Relaxed structures from a DFT study of acetylacetone (enol) adsorbed on hydroxylated tetragonal SrTiO3(001), SrO-ended, with 3.3 OH that bridge two Sr and 3.3 lattice OH per nm²

They can include metastable forms and reference structures, such as a clean host or a free molecule. Learned potentials proposed many of the starting structures, and made any amorphous part.

A slab (C5H24O66Sr24Ti16), relaxed in r2SCAN+rVV10 with the first 52 atoms held:
135
Lattice="11.0046 0 0 0 11.0046 0 0 0 34" pbc="T T F"
H 7.202 3.811 5.001
H 1.052 4.454 5.002
H 1.699 9.312 5
H 6.559 9.95 5.001
O 7.132 3.881 5.954
O 1.125 4.382 5.954
O 1.627 9.383 5.953
O 6.628 9.88 5.954
H 8.071 2.937 6.75
H 2.567 8.441 6.75
H 5.689 10.823 6.749
H 0.185 5.322 6.752
O 5.189 0.32 7.47
O 8.568 2.433 7.471
O 10.689 5.822 7.472
O 3.065 7.939 7.47
Sr 2.659 0.046 7.571
O 10.838 0.168 7.592
O 2.918 2.586 7.591
Sr 0.096 2.71 7.569
Sr 5.461 2.849 7.569
Sr 2.797 5.41 7.571
Sr 8.16 5.549 7.572
O 5.336 5.67 7.591
O 8.421 8.091 7.593
Sr 5.598 8.211 7.57
Sr 10.963 8.352 7.569
Sr 8.299 10.91 7.571
O 6.912 4.096 9.231
O 1.341 4.164 9.23
O 1.41 9.598 9.231
O 6.843 9.667 9.232
Ti 10.989 0.018 9.427
O 6.875 1.38 9.446
Ti 2.769 2.735 9.428
O 9.629 4.127 9.438
Ti 5.487 5.519 9.428
O 1.373 6.882 9.445
Ti 8.273 8.237 9.431
O 4.128 9.629 9.438
Ti 5.491 0.014 9.511
O 1.373 1.379 9.488
Ti 8.268 2.739 9.513
O 4.128 4.127 9.488
Ti 10.993 5.516 9.513
O 6.875 6.882 9.488
Ti 2.765 8.243 9.513
O 9.63 9.63 9.49
O 4.135 1.363 9.721
O 9.615 1.387 9.721
O 4.112 6.889 9.72
O 9.636 6.866 9.723
Sr 2.751 0.047 11.432
Sr 0.044 2.754 11.436
Sr 5.476 2.802 11.438
O 2.587 2.904 11.426
O 8.121 2.897 11.416
O 0.157 5.367 11.423
O 5.648 5.355 11.43
Sr 2.787 5.456 11.442
Sr 8.2 5.536 11.443
Sr 5.553 8.22 11.443
Sr 10.954 8.258 11.438
O 2.597 8.42 11.447
O 8.107 8.42 11.43
O 5.627 10.837 11.426
Sr 8.252 10.961 11.444
O 0.18 10.822 11.456
O 4.135 1.363 13.149
O 9.652 1.361 13.143
O 4.103 6.901 13.189
O 9.634 6.86 13.157
Ti 10.992 0.005 13.315
O 6.883 1.382 13.334
O 4.13 4.129 13.35
Ti 5.53 0.031 13.37
O 1.378 1.363 13.386
Ti 2.766 2.749 13.43
Ti 8.273 2.738 13.364
O 9.641 4.108 13.364
Ti 5.484 5.524 13.425
Ti 10.979 5.505 13.358
O 1.367 6.878 13.428
O 6.87 6.876 13.356
Ti 2.74 8.267 13.361
O 9.65 9.626 13.403
Ti 8.252 8.255 13.452
O 4.118 9.636 13.473
O 6.925 4.091 13.617
O 1.346 4.159 13.621
O 6.841 9.66 13.62
O 1.393 9.615 13.665
Sr 2.798 0.1 15.23
O 10.811 0.238 15.349
O 8.558 2.446 15.341
O 2.927 2.619 15.267
Sr 5.466 2.889 15.32
Sr 2.803 5.419 15.3
O 5.344 5.635 15.27
Sr 8.132 5.555 15.328
O 8.373 8.074 15.269
Sr 5.545 8.172 15.297
Sr 10.921 8.236 15.299
O 5.3 0.383 15.373
Sr 0.112 2.744 15.37
O 10.657 5.724 15.371
O 2.981 7.96 15.447
Sr 8.26 10.865 15.531
H 0.343 10.763 16.026
H 8.065 2.938 16.085
H 0.199 5.298 16.123
H 2.498 8.517 16.111
H 5.672 10.793 16.134
O 1.488 9.718 16.775
O 7.167 3.853 16.904
O 1.162 4.457 16.917
O 6.346 9.753 16.909
H 7.272 3.725 17.848
O 10.617 8.823 17.767
H 9.838 9.452 17.831
H 6.644 9.925 17.805
O 9.102 10.891 17.822
H 1.055 4.534 17.866
H 9.413 2.528 18.013
C 0.79 9.643 17.999
C 10.126 0.529 18.347
C 0.375 0.012 18.466
H 1.902 7.923 18.633
C 9.82 1.923 18.833
H 1.146 0.603 18.949
C 1.648 8.913 19.02
H 2.572 9.467 19.197
H 10.695 2.422 19.25
H 9.037 1.881 19.595
H 1.113 8.798 19.963

A slab (C5H24O66Sr24Ti16), relaxed in r2SCAN+rVV10 with the first 52 atoms held:
135
Lattice="11.0046 0 0 0 11.0046 0 0 0 34" pbc="T T F"
H 7.202 3.811 5.001
H 1.052 4.454 5.002
H 1.699 9.312 5
H 6.559 9.95 5.001
O 7.132 3.881 5.954
O 1.125 4.382 5.954
O 1.627 9.383 5.953
O 6.628 9.88 5.954
H 8.071 2.937 6.75
H 2.567 8.441 6.75
H 5.689 10.823 6.749
H 0.185 5.322 6.752
O 5.189 0.32 7.47
O 8.568 2.433 7.471
O 10.689 5.822 7.472
O 3.065 7.939 7.47
Sr 2.659 0.046 7.571
O 10.838 0.168 7.592
O 2.918 2.586 7.591
Sr 0.096 2.71 7.569
Sr 5.461 2.849 7.569
Sr 2.797 5.41 7.571
Sr 8.16 5.549 7.572
O 5.336 5.67 7.591
O 8.421 8.091 7.593
Sr 5.598 8.211 7.57
Sr 10.963 8.352 7.569
Sr 8.299 10.91 7.571
O 6.912 4.096 9.231
O 1.341 4.164 9.23
O 1.41 9.598 9.231
O 6.843 9.667 9.232
Ti 10.989 0.018 9.427
O 6.875 1.38 9.446
Ti 2.769 2.735 9.428
O 9.629 4.127 9.438
Ti 5.487 5.519 9.428
O 1.373 6.882 9.445
Ti 8.273 8.237 9.431
O 4.128 9.629 9.438
Ti 5.491 0.014 9.511
O 1.373 1.379 9.488
Ti 8.268 2.739 9.513
O 4.128 4.127 9.488
Ti 10.993 5.516 9.513
O 6.875 6.882 9.488
Ti 2.765 8.243 9.513
O 9.63 9.63 9.49
O 4.135 1.363 9.721
O 9.615 1.387 9.721
O 4.112 6.889 9.72
O 9.636 6.866 9.723
Sr 2.708 0.034 11.431
Sr 0.053 2.716 11.437
Sr 5.476 2.807 11.436
O 2.581 2.904 11.417
O 8.091 2.886 11.424
O 0.137 5.369 11.415
O 5.688 5.383 11.441
Sr 2.786 5.456 11.438
Sr 8.215 5.499 11.442
Sr 5.502 8.213 11.442
Sr 0.016 8.299 11.446
O 2.617 8.408 11.431
O 0.163 10.843 11.424
O 5.651 10.844 11.435
Sr 8.291 11.003 11.431
O 8.04 8.403 11.472
O 4.138 1.373 13.139
O 9.628 1.397 13.15
O 9.614 6.901 13.143
O 4.132 6.903 13.157
O 4.112 4.128 13.311
Ti 8.28 8.246 13.317
O 9.586 9.655 13.319
Ti 5.512 -0.001 13.368
O 1.381 1.36 13.361
O 6.885 1.363 13.428
Ti 2.783 2.723 13.401
Ti 8.29 2.754 13.362
O 9.61 4.143 13.357
Ti 0.004 5.516 13.354
O 1.384 6.858 13.38
Ti 2.773 8.239 13.371
O 4.089 9.642 13.437
Ti -0.001 10.992 13.438
Ti 5.487 5.504 13.463
O 6.905 6.891 13.531
O 1.315 4.149 13.592
O 6.906 4.091 13.639
O 1.382 9.569 13.636
O 6.812 9.639 13.652
Sr 2.679 0.078 15.276
O 10.851 0.146 15.269
O 2.896 2.625 15.254
Sr 0.119 2.692 15.287
Sr 5.435 2.839 15.294
Sr 2.755 5.36 15.301
O 5.238 5.559 15.27
O 10.708 5.771 15.328
O 8.578 8.317 15.343
Sr 8.32 10.952 15.258
O 5.177 0.319 15.381
O 8.612 2.492 15.375
Sr 8.165 5.523 15.401
O 3.014 7.889 15.404
Sr 5.569 8.155 15.387
Sr 0.054 8.344 15.507
H 8.053 2.921 16.111
H 0.166 5.297 16.099
H 2.633 8.464 16.147
H 5.701 10.847 16.108
H 8.227 8.119 16.23
O 7.078 3.741 16.918
O 1.068 4.377 16.93
O 6.686 9.964 16.854
O 1.845 9.499 16.957
O 7.091 7.046 17.189
O 9.913 7.459 17.63
H 6.678 9.865 17.807
H 7.258 3.736 17.859
H 0.937 4.462 17.875
H 1.8 9.394 17.909
H 5.389 5.432 18.288
C 7.169 6.569 18.366
C 9.642 6.886 18.709
C 5.864 6.133 18.979
C 8.355 6.425 19.095
H 5.207 7.004 19.068
H 0.686 6.473 19.162
C 10.772 6.709 19.703
H 5.977 5.675 19.96
H 8.273 5.973 20.075
H 10.935 7.659 20.219
H 10.569 5.945 20.452

A slab (C5H24O66Sr24Ti16), relaxed in r2SCAN+rVV10 with the first 52 atoms held:
135
Lattice="11.0046 0 0 0 11.0046 0 0 0 34" pbc="T T F"
H 7.202 3.811 5.001
H 1.052 4.454 5.002
H 1.699 9.312 5
H 6.559 9.95 5.001
O 7.132 3.881 5.954
O 1.125 4.382 5.954
O 1.627 9.383 5.953
O 6.628 9.88 5.954
H 8.071 2.937 6.75
H 2.567 8.441 6.75
H 5.689 10.823 6.749
H 0.185 5.322 6.752
O 5.189 0.32 7.47
O 8.568 2.433 7.471
O 10.689 5.822 7.472
O 3.065 7.939 7.47
Sr 2.659 0.046 7.571
O 10.838 0.168 7.592
O 2.918 2.586 7.591
Sr 0.096 2.71 7.569
Sr 5.461 2.849 7.569
Sr 2.797 5.41 7.571
Sr 8.16 5.549 7.572
O 5.336 5.67 7.591
O 8.421 8.091 7.593
Sr 5.598 8.211 7.57
Sr 10.963 8.352 7.569
Sr 8.299 10.91 7.571
O 6.912 4.096 9.231
O 1.341 4.164 9.23
O 1.41 9.598 9.231
O 6.843 9.667 9.232
Ti 10.989 0.018 9.427
O 6.875 1.38 9.446
Ti 2.769 2.735 9.428
O 9.629 4.127 9.438
Ti 5.487 5.519 9.428
O 1.373 6.882 9.445
Ti 8.273 8.237 9.431
O 4.128 9.629 9.438
Ti 5.491 0.014 9.511
O 1.373 1.379 9.488
Ti 8.268 2.739 9.513
O 4.128 4.127 9.488
Ti 10.993 5.516 9.513
O 6.875 6.882 9.488
Ti 2.765 8.243 9.513
O 9.63 9.63 9.49
O 4.135 1.363 9.721
O 9.615 1.387 9.721
O 4.112 6.889 9.72
O 9.636 6.866 9.723
Sr 2.704 0.013 11.45
Sr 11.001 2.713 11.43
Sr 5.497 2.797 11.435
O 8.15 2.935 11.437
O 0.132 5.311 11.438
O 5.656 5.337 11.422
Sr 2.783 5.5 11.432
Sr 8.203 5.547 11.447
Sr 5.554 8.223 11.43
Sr 10.967 8.309 11.434
O 2.606 8.426 11.411
O 8.102 8.402 11.426
O 0.17 10.874 11.44
O 5.636 10.867 11.419
Sr 8.275 10.941 11.448
O 2.571 2.897 11.464
O 4.139 1.41 13.182
O 9.65 1.428 13.159
O 4.138 6.907 13.15
O 9.681 6.881 13.155
O 6.881 1.37 13.341
Ti 2.718 2.764 13.318
O 1.429 6.875 13.309
O 6.893 6.873 13.339
Ti 2.737 8.252 13.342
O 4.129 9.643 13.339
O 9.61 9.637 13.341
Ti 10.964 0.014 13.445
Ti 8.213 2.707 13.37
O 4.109 4.136 13.37
Ti 5.488 5.524 13.434
Ti 10.976 5.502 13.381
Ti 8.264 8.208 13.439
Ti 5.437 10.991 13.353
O 1.409 1.366 13.468
O 1.363 4.098 13.624
O 6.915 4.091 13.617
O 9.637 4.175 13.586
O 1.407 9.598 13.641
O 6.833 9.658 13.627
Sr 2.781 5.514 15.225
O 10.766 0.092 15.27
Sr 5.478 2.806 15.276
O 5.383 5.689 15.261
O 8.418 8.064 15.276
Sr 5.594 8.204 15.286
Sr 10.94 8.36 15.297
Sr 8.252 10.843 15.322
O 5.155 0.274 15.374
O 8.403 2.332 15.365
O 3.025 2.647 15.405
Sr 10.913 2.678 15.37
O 0.159 5.902 15.356
O 3.084 8.01 15.359
Sr 2.517 0.077 15.479
Sr 8.118 5.451 15.457
H 7.961 2.861 16.111
H 10.756 5.337 16.101
H 2.546 8.421 16.113
H 5.647 10.789 16.106
H 2.575 2.891 16.233
O 6.941 3.715 16.944
O 9.879 4.406 16.892
O 6.579 9.844 16.927
O 1.565 9.236 16.961
O 1.394 1.664 17.313
O 2.08 4.387 17.319
H 7.313 3.706 17.826
H 10.077 4.309 17.826
H 1.656 9.188 17.913
H 6.497 9.938 17.877
C 1.071 1.905 18.513
C 1.586 4.346 18.479
H 0.993 6.38 18.622
H 0.034 0.057 18.749
C 1.091 3.183 19.1
C 1.535 5.652 19.232
C 0.649 0.725 19.354
H 2.551 6.033 19.356
H 1.543 0.164 19.64
H 0.74 3.272 20.119
H 1.06 5.569 20.209
H 0.124 1.018 20.261

A slab (C5H24O66Sr24Ti16), relaxed in r2SCAN+rVV10 with the first 52 atoms held:
135
Lattice="11.0046 0 0 0 11.0046 0 0 0 34" pbc="T T F"
H 7.202 3.811 5.001
H 1.052 4.454 5.002
H 1.699 9.312 5
H 6.559 9.95 5.001
O 7.132 3.881 5.954
O 1.125 4.382 5.954
O 1.627 9.383 5.953
O 6.628 9.88 5.954
H 8.071 2.937 6.75
H 2.567 8.441 6.75
H 5.689 10.823 6.749
H 0.185 5.322 6.752
O 5.189 0.32 7.47
O 8.568 2.433 7.471
O 10.689 5.822 7.472
O 3.065 7.939 7.47
Sr 2.659 0.046 7.571
O 10.838 0.168 7.592
O 2.918 2.586 7.591
Sr 0.096 2.71 7.569
Sr 5.461 2.849 7.569
Sr 2.797 5.41 7.571
Sr 8.16 5.549 7.572
O 5.336 5.67 7.591
O 8.421 8.091 7.593
Sr 5.598 8.211 7.57
Sr 10.963 8.352 7.569
Sr 8.299 10.91 7.571
O 6.912 4.096 9.231
O 1.341 4.164 9.23
O 1.41 9.598 9.231
O 6.843 9.667 9.232
Ti 10.989 0.018 9.427
O 6.875 1.38 9.446
Ti 2.769 2.735 9.428
O 9.629 4.127 9.438
Ti 5.487 5.519 9.428
O 1.373 6.882 9.445
Ti 8.273 8.237 9.431
O 4.128 9.629 9.438
Ti 5.491 0.014 9.511
O 1.373 1.379 9.488
Ti 8.268 2.739 9.513
O 4.128 4.127 9.488
Ti 10.993 5.516 9.513
O 6.875 6.882 9.488
Ti 2.765 8.243 9.513
O 9.63 9.63 9.49
O 4.135 1.363 9.721
O 9.615 1.387 9.721
O 4.112 6.889 9.72
O 9.636 6.866 9.723
Sr 2.702 0.031 11.439
Sr 8.306 -0.001 11.442
Sr 0.055 2.72 11.438
Sr 5.47 2.801 11.437
O 2.61 2.915 11.417
O 8.098 2.884 11.422
O 0.118 5.361 11.41
O 5.668 5.355 11.423
Sr 2.776 5.458 11.436
Sr 8.212 5.495 11.438
Sr 5.5 8.209 11.431
O 2.626 8.428 11.426
O 0.132 10.825 11.433
O 5.66 10.834 11.449
Sr 0.001 8.295 11.452
O 8.086 8.456 11.48
O 9.623 1.389 13.15
O 4.156 1.364 13.178
O 4.119 6.895 13.152
O 9.592 6.894 13.157
O 1.399 1.381 13.307
O 4.123 4.131 13.338
O 1.374 6.868 13.316
Ti 8.263 8.245 13.332
O 6.892 1.369 13.42
Ti 2.771 2.729 13.404
Ti 8.284 2.73 13.351
O 9.611 4.137 13.367
Ti 5.482 5.502 13.425
Ti 10.995 5.521 13.36
O 6.874 6.892 13.376
Ti 2.72 8.231 13.376
Ti 5.52 10.998 13.368
Ti 0.009 -0.001 13.46
O 4.132 9.626 13.472
O 9.603 9.631 13.49
O 6.903 4.085 13.612
O 1.329 4.168 13.59
O 1.403 9.591 13.631
O 6.862 9.649 13.701
Sr 5.463 8.145 15.214
Sr 2.7 0.105 15.28
O 10.959 0.273 15.251
O 2.893 2.641 15.257
Sr 0.135 2.743 15.316
Sr 5.445 2.847 15.288
Sr 2.779 5.369 15.318
Sr 8.166 5.467 15.314
O 5.326 5.628 15.264
O 10.708 5.784 15.305
O 5.254 0.328 15.433
O 8.605 2.493 15.39
O 2.949 7.871 15.376
O 8.37 7.947 15.427
Sr 8.383 10.973 15.363
Sr 10.976 8.384 15.628
H 8.066 2.93 16.131
H 0.209 5.302 16.055
H 2.6 8.478 16.131
H 7.95 8.484 16.133
H 5.717 10.756 16.096
O 6.689 9.609 16.796
O 7.094 3.802 16.923
O 1.073 4.414 16.923
O 1.952 9.549 16.924
O 9.636 9.778 17.289
H 6.81 9.62 17.747
H 0.857 4.849 17.752
H 7.165 3.766 17.878
O 10.971 7.274 17.874
H 1.751 9.418 17.853
H 10.081 1.112 18.5
C 9.931 9.994 18.498
H 8.464 0.51 18.853
C 9.528 0.34 19.045
C 10.998 7.782 19.023
C 10.581 9.091 19.357
H 1.525 6.559 19.873
H 9.722 0.455 20.11
C 0.523 6.904 20.137
H 10.894 6.017 20.215
H 10.713 9.404 20.384
H 0.556 7.402 21.104

A slab (C5H24O66Sr24Ti16), relaxed in r2SCAN+rVV10 with the first 52 atoms held:
135
Lattice="11.0046 0 0 0 11.0046 0 0 0 34" pbc="T T F"
H 7.202 3.811 5.001
H 1.052 4.454 5.002
H 1.699 9.312 5
H 6.559 9.95 5.001
O 7.132 3.881 5.954
O 1.125 4.382 5.954
O 1.627 9.383 5.953
O 6.628 9.88 5.954
H 8.071 2.937 6.75
H 2.567 8.441 6.75
H 5.689 10.823 6.749
H 0.185 5.322 6.752
O 5.189 0.32 7.47
O 8.568 2.433 7.471
O 10.689 5.822 7.472
O 3.065 7.939 7.47
Sr 2.659 0.046 7.571
O 10.838 0.168 7.592
O 2.918 2.586 7.591
Sr 0.096 2.71 7.569
Sr 5.461 2.849 7.569
Sr 2.797 5.41 7.571
Sr 8.16 5.549 7.572
O 5.336 5.67 7.591
O 8.421 8.091 7.593
Sr 5.598 8.211 7.57
Sr 10.963 8.352 7.569
Sr 8.299 10.91 7.571
O 6.912 4.096 9.231
O 1.341 4.164 9.23
O 1.41 9.598 9.231
O 6.843 9.667 9.232
Ti 10.989 0.018 9.427
O 6.875 1.38 9.446
Ti 2.769 2.735 9.428
O 9.629 4.127 9.438
Ti 5.487 5.519 9.428
O 1.373 6.882 9.445
Ti 8.273 8.237 9.431
O 4.128 9.629 9.438
Ti 5.491 0.014 9.511
O 1.373 1.379 9.488
Ti 8.268 2.739 9.513
O 4.128 4.127 9.488
Ti 10.993 5.516 9.513
O 6.875 6.882 9.488
Ti 2.765 8.243 9.513
O 9.63 9.63 9.49
O 4.135 1.363 9.721
O 9.615 1.387 9.721
O 4.112 6.889 9.72
O 9.636 6.866 9.723
Sr 2.748 0.043 11.43
Sr 0.044 2.75 11.444
Sr 5.474 2.798 11.432
O 2.597 2.904 11.418
O 8.121 2.879 11.428
O 5.648 5.331 11.423
O 0.153 5.37 11.409
Sr 2.792 5.456 11.441
Sr 8.198 5.521 11.441
Sr 5.542 8.227 11.436
Sr 10.961 8.25 11.449
O 2.596 8.431 11.446
O 8.124 8.454 11.427
O 5.633 10.855 11.425
O 0.153 10.805 11.486
Sr 8.255 10.975 11.451
O 4.125 1.363 13.146
O 9.617 6.849 13.145
O 9.636 1.327 13.205
O 4.092 6.886 13.184
O 9.685 4.069 13.341
Ti 10.992 5.52 13.346
O 6.837 6.905 13.275
Ti 0.002 10.993 13.342
Ti 5.519 0.026 13.363
O 1.372 1.37 13.359
O 6.865 1.413 13.38
Ti 2.777 2.756 13.413
Ti 8.274 2.758 13.374
O 4.163 4.115 13.36
Ti 5.506 5.542 13.425
O 1.363 6.886 13.393
Ti 8.259 8.227 13.428
Ti 2.724 8.257 13.378
O 4.125 9.637 13.454
O 9.662 9.614 13.52
O 6.972 4.125 13.641
O 1.385 4.18 13.572
O 6.857 9.701 13.605
O 1.39 9.61 13.705
Sr 2.754 0.106 15.218
O 8.23 8.025 15.226
O 2.901 2.63 15.259
Sr 0.122 2.812 15.291
Sr 5.456 2.876 15.287
Sr 2.826 5.425 15.277
O 5.38 5.663 15.271
O 10.709 5.676 15.305
Sr 5.58 8.209 15.27
O 10.921 0.34 15.434
O 5.249 0.374 15.379
O 8.58 2.463 15.386
O 3.022 7.944 15.428
Sr 8.305 10.875 15.415
Sr 8.152 5.554 15.491
Sr 10.747 8.203 15.568
H 8.047 2.915 16.117
H 0.231 5.289 16.099
H 2.514 8.5 16.079
H 0.282 10.771 16.138
H 5.655 10.838 16.14
O 1.539 9.61 16.808
O 1.171 4.49 16.934
O 6.465 9.844 16.91
O 7.075 3.773 16.969
O 9.603 9.707 17.312
O 9.502 6.809 17.512
H 1.448 9.569 17.763
H 7.21 3.631 17.907
H 0.99 4.671 17.858
H 6.528 9.764 17.863
C 9.2 9.604 18.505
H 8.138 0.446 18.69
C 9.055 7.106 18.651
H 7.557 5.651 19.069
H 9.822 0.524 19.188
C 8.969 8.405 19.194
C 8.924 10.907 19.224
H 9.195 5.111 19.416
C 8.519 5.964 19.488
H 8.608 8.487 20.211
H 8.617 10.775 20.26
H 8.368 6.233 20.533

A slab (H16O64Sr24Ti16), relaxed in r2SCAN+rVV10 with the first 52 atoms held:
120
Lattice="11.0046 0 0 0 11.0046 0 0 0 30" pbc="T T F"
H 7.202 3.811 5.001
H 1.052 4.454 5.002
H 1.699 9.312 5
H 6.559 9.95 5.001
O 7.132 3.881 5.954
O 1.125 4.382 5.954
O 1.627 9.383 5.953
O 6.628 9.88 5.954
H 8.071 2.937 6.75
H 2.567 8.441 6.75
H 5.689 10.823 6.749
H 0.185 5.322 6.752
O 5.189 0.32 7.47
O 8.568 2.433 7.471
O 10.689 5.822 7.472
O 3.065 7.939 7.47
Sr 2.659 0.046 7.571
O 10.838 0.168 7.592
O 2.918 2.586 7.591
Sr 0.096 2.71 7.569
Sr 5.461 2.849 7.569
Sr 2.797 5.41 7.571
Sr 8.16 5.549 7.572
O 5.336 5.67 7.591
O 8.421 8.091 7.593
Sr 5.598 8.211 7.57
Sr 10.963 8.352 7.569
Sr 8.299 10.91 7.571
O 6.912 4.096 9.231
O 1.341 4.164 9.23
O 1.41 9.598 9.231
O 6.843 9.667 9.232
Ti 10.989 0.018 9.427
O 6.875 1.38 9.446
Ti 2.769 2.735 9.428
O 9.629 4.127 9.438
Ti 5.487 5.519 9.428
O 1.373 6.882 9.445
Ti 8.273 8.237 9.431
O 4.128 9.629 9.438
Ti 5.491 0.014 9.511
O 1.373 1.379 9.488
Ti 8.268 2.739 9.513
O 4.128 4.127 9.488
Ti 10.993 5.516 9.513
O 6.875 6.882 9.488
Ti 2.765 8.243 9.513
O 9.63 9.63 9.49
O 4.135 1.363 9.721
O 9.615 1.387 9.721
O 4.112 6.889 9.72
O 9.636 6.866 9.723
Sr 2.743 -0.001 11.431
Sr 0.049 2.743 11.435
Sr 5.461 2.806 11.432
O 2.584 2.899 11.437
O 8.116 2.893 11.435
O 0.143 5.345 11.428
O 5.673 5.333 11.43
Sr 2.781 5.478 11.428
Sr 8.199 5.545 11.434
Sr 5.528 8.224 11.427
Sr 0.004 8.264 11.431
O 2.594 8.416 11.388
O 8.106 8.422 11.438
O 5.656 10.86 11.428
Sr 8.262 10.957 11.436
O 0.153 10.855 11.465
O 4.141 1.365 13.148
O 4.126 6.88 13.1
O 9.641 6.865 13.148
O 9.635 1.372 13.193
Ti 0.001 0 13.318
Ti 5.49 0.016 13.343
Ti 10.99 5.516 13.344
O 1.36 1.367 13.415
O 6.889 1.369 13.408
Ti 2.767 2.74 13.447
Ti 8.256 2.75 13.359
O 4.13 4.124 13.375
O 9.636 4.117 13.413
Ti 5.47 5.536 13.419
O 1.354 6.875 13.401
O 6.882 6.876 13.376
Ti 8.266 8.239 13.448
O 9.639 9.647 13.415
O 4.131 9.652 13.406
Ti 2.78 8.226 13.497
O 6.916 4.089 13.635
O 1.351 4.167 13.632
O 1.361 9.645 13.643
O 6.838 9.655 13.632
O 2.923 2.577 15.275
Sr 0.083 2.76 15.29
Sr 5.451 2.866 15.3
Sr 2.793 5.454 15.297
Sr 8.141 5.556 15.3
O 5.319 5.686 15.268
O 2.982 8.021 15.277
O 8.431 8.083 15.275
Sr 5.55 8.213 15.296
Sr 0.011 8.277 15.287
Sr 8.245 10.922 15.291
Sr 2.73 10.997 15.287
O 5.226 0.329 15.397
O 10.746 0.259 15.436
O 8.543 2.461 15.395
O 10.68 5.782 15.397
H 8.046 2.959 16.119
H 0.192 5.311 16.129
H 5.695 10.814 16.129
H 0.224 10.783 16.178
O 7.109 3.898 16.925
O 1.156 4.411 16.921
O 1.183 9.826 16.933
O 6.594 9.848 16.921
H 7.182 3.825 17.877
H 1.095 4.463 17.875
H 1.195 9.814 17.891
H 6.542 9.908 17.875
